DFT results

At the r2SCAN+rVV10 level, a vacuum-separated ZrO2 (011) slab containing 8 cation planes and constructed from the non-centrosymmetric orthorhombic structure (space group Pca2_1) (polar axis ∥ c, biaxial strain ε = +1.5%, uncapped, P+ and P− faces as in the as-cut film) (remark: not checked against measurements) shows an in-plane stress σ along the 5.35 Å cell vector (bulk reference at the same strain, + tensile, − compressive) of 5.43 GPa, an in-plane σ_bulk perpendicular to the 5.35 Å cell edge at the same strain (σ > 0 in tension) of 4.62 GPa and an absolute value of the bulk shear stress τxy at the film's strain (x along the 5.35 Å lattice vector, z along the film normal) of 0.01 GPa.